DFT results

Within r2SCAN meta-GGA, Mg4SiS6 (space group Cc, No. 9) (remark: signs depend on the cell's orientation) is found to have a second-harmonic generation coefficient d11 of -1.20 pm/V, a second-harmonic generation coefficient d33 of 1.16 pm/V, a second-harmonic generation coefficient d13 of 1.07 pm/V, a second-harmonic generation coefficient d12 of 0.43 pm/V, a second-harmonic generation coefficient d32 of -0.35 pm/V and a second-harmonic generation coefficient d31 of -0.18 pm/V.
TiCu4S4 (space group I-42m, No. 121) was studied in r2SCAN meta-GGA (remark: signs depend on the cell's orientation), where its second-harmonic generation coefficient d14 equals 108 pm/V.